compound	case	theory	remark	result
bare anatase TiO2(101)	Cl atom (bonded to Ti of the surface) of reacted SiCl4 (split into Cl3Si (on O and Ti) and Cl (on Ti)), coverage 0.86 per nm²	PBEsol ΔSCF on r2SCAN+rVV10 geometries	not checked against measurements; other products may be lower	core-level Cl 2p3/2 binding-energy shift (relative to Cl bonded to Si in gaseous SiCl4) -3.50 eV
amorphous HfO2 with 6.7 OH per nm²	Cl atom (bonded to Hf of the surface) of reacted SiH3Cl (split into SiH3 (on O) and Cl (on Hf)), coverage 0.84 per nm²	PBEsol ΔSCF on r2SCAN+rVV10 geometries	not checked against measurements; one small patch, and a learned potential made the glass; other products may be lower	core-level Cl 2p3/2 binding-energy shift (relative to Cl bonded to Si in gaseous SiH3Cl) -3.45 eV
silicon (100) surface in the 2×1 reconstruction with one fluorine atom bonded to each dimer atom	Cl atom (bonded to Al; Cl-Al 2.07 Å) of intact adsorbed AlCl3, coverage 0.85 per nm²	HSE06 ΔSCF on r2SCAN+rVV10 geometries	not checked against measurements; at best metastable, as a reacted form is lower	core-level Cl 2p3/2 binding-energy shift (relative to Cl bonded to Al in gaseous AlCl3) -1.27 eV
bare hexagonal La<sub>2</sub>O<sub>3</sub>(0001) surface	Cl atom (bonded to Hf, and to 2 La of the surface) of intact adsorbed HfCl4, coverage 0.83 per nm²	r2SCAN ΔSCF on r2SCAN+rVV10 geometries	not checked against measurements; a little less sure, as it converged slowly	core-level Cl 2p3/2 binding-energy shift (relative to Cl bonded to Hf in gaseous HfCl4) -2.75 eV; final-state (screening) part of the Cl 2p3/2 shift (relative to Cl bonded to Hf in gaseous HfCl4) -1.22 eV